compound, system, theory, remark, ¹¹⁵In C_Q [MHz], asymmetry parameter η of the electric field gradient tensor
InGaZnO4 in the amorphous phase, "In atom (bonded to 6 O at 2.12 to 2.21 Å), defect-free, melt-quenched sample 8", r²SCAN, "such values missed their lab check, which had only other elements; a learned potential made the glass", 126, 0.82